Calculated properties

Calculations on a freestanding sheet of SnTiSSe<sub>3</sub> with GGA-PBE yield a wavenumber of the lowest-lying optical phonon at the Brillouin zone centre (negative if imaginary) of 50.04 cm⁻¹.

With LDA, we obtain for ordered Sc<sub>0.5</sub>In<sub>0.5</sub>N (R-3m) (-2.25% [0001] uniaxial strain) a strain energy E<sub>s</sub> of 6.058 meV per atom and a longitudinal stress in uniaxial tension (+) or compression (−) of -7.343 GPa.